Computed values

- CoFeV6N8 in P3m1, neutral N vacancy, N-rich: DFT (r2SCAN) defect formation energy 0.38 eV
- orthorhombic Cu1 K2 Se4 V1 in Fddd, orthorhombic, point defect Vac_Cu^0, Cu-rich limit: r²SCAN+rVV10 defect formation energy 1.28 eV
- HfSnS3 in R-3, neutral S vacancy, S-rich: HSE06+D3 defect formation energy 3.42 eV
- tetragonal Co2 Cu1 Pt5 in I4/mmm, tetragonal, point defect V_Co^0, Co-rich limit: DFT (r2SCAN) defect formation energy 1.48 eV
- Chevrel-phase MgMo3Se4 in P-1, triclinic, point defect V_Se^0, Se-rich limit: DFT (r2SCAN) defect formation energy 3.31 eV
- tetragonal Pd1 Ti4 Zn1 in P4/mmm, tetragonal, point defect V_Zn^0, Zn-rich limit: r²SCAN+rVV10 defect formation energy 1.85 eV
- tetragonal Ge2 O7 Sr3 in I4/mmm, tetragonal, point defect V_O^0, O-rich limit: DFT (r2SCAN) defect formation energy 4.52 eV
- tetragonal C1 N1 Zr4 in I41md, tetragonal, point defect V_N^0, N-rich limit: DFT (r2SCAN) defect formation energy 4.72 eV
- monoclinic Hf1 Li2 Mg1 N4 Zr1 in P2/c, monoclinic, point defect V_N^0, N-rich limit: DFT (r2SCAN) defect formation energy 4.19 eV
- Zr4TlC2 in P63/mmc, neutral C vacancy, C-rich: DFT (r2SCAN) defect formation energy 3.42 eV
- rhombohedral Hf13 Mo3 N16 in R3m, rhombohedral, point defect V_N^0, N-rich limit: DFT (r2SCAN) defect formation energy 1.84 eV
- tetragonal Ag2 Cl8 Na4 V1 in I4/mmm, tetragonal, point defect Vac_Ag^0, Ag-rich limit: r²SCAN+rVV10 defect formation energy -0.41 eV
- V2SiS4 in Pnma, neutral V vacancy, V-rich: r²SCAN+rVV10 defect formation energy 2.41 eV
- magnetoplumbite-type PbAl12O19, point defect V_O^0, O-rich limit: DFT (r2SCAN) defect formation energy 6.39 eV
- spinel CdSc2S4, point defect V_S^0, S-rich limit: DFT (r2SCAN) defect formation energy 3.48 eV
- trigonal Cu1 S2 Sc1 in P-3m1, trigonal, point defect V_S^0, S-rich limit: r²SCAN+rVV10 defect formation energy 2.54 eV
- rhombohedral Ba2 O32 Ta15 in R-3, rhombohedral, point defect V_O^0, O-rich limit: DFT (r2SCAN) defect formation energy 6.00 eV
- Er2RhSi3 in Fmmm, neutral Er vacancy, Er-rich: r²SCAN+rVV10 defect formation energy 4.67 eV
- KNa2Cu2AgAs2 in C2/m, neutral Ag vacancy, Ag-rich: DFT (r2SCAN) defect formation energy 0.93 eV
- monoclinic B2 Eu1 O4 in P21/c, monoclinic, point defect V_B^0, B-rich limit: DFT (r2SCAN) defect formation energy 0.07 eV
- monoclinic As3 Os1 Pt3 Sb3 Te2 in P21, monoclinic, point defect V_Sb^0, Sb-rich limit: r²SCAN+rVV10 defect formation energy 3.48 eV
- monoclinic As1 Cs1 S2 in C2/m, monoclinic, point defect V_As^0, As-rich limit: r²SCAN+rVV10 defect formation energy 1.35 eV
- delafossite CuAlO2 in R-3m, rhombohedral, point defect V_Cu^0, Cu-rich limit: DFT-PBEsol defect formation energy 1.06 eV
- hexagonal Al1 As2 O6 in P63, hexagonal, point defect V_O^0, O-rich limit: DFT (r2SCAN) defect formation energy 2.56 eV
- Sr2CaCd2As2Se2 in R-3m, neutral Se vacancy, Se-rich: r²SCAN+rVV10 defect formation energy 5.19 eV
- monoclinic Ag2 As3 Sr3 in C2/c, monoclinic, point defect V_Sr^0, Sr-rich limit: DFT (r2SCAN) defect formation energy 4.84 eV
- double perovskite LiLa2SbO6, point defect V_O^0, O-rich limit: DFT (r2SCAN) defect formation energy 4.33 eV
- cubic Mn1 N2 O6 in Pa-3, cubic, point defect V_O^0, O-rich limit: r²SCAN+rVV10 defect formation energy 1.35 eV
- rhombohedral Be2 N2 Zn1 in R-3m, rhombohedral, point defect V_N^0, N-rich limit: DFT (r2SCAN) defect formation energy 2.24 eV
- orthorhombic In1 O4 V1 in Cmcm, orthorhombic, point defect Vac_O^0, O-rich limit: r²SCAN+U defect formation energy 4.67 eV
- hexagonal Ge2 N2 Ti3 in P63/mmc, hexagonal, point defect V_Ge^0, Ge-rich limit: DFT (r2SCAN) defect formation energy 0.66 eV
- tetragonal Be2 Se1 Te1 in I-42d, tetragonal, point defect V_Be^0, Be-rich limit: DFT (r2SCAN) defect formation energy 2.95 eV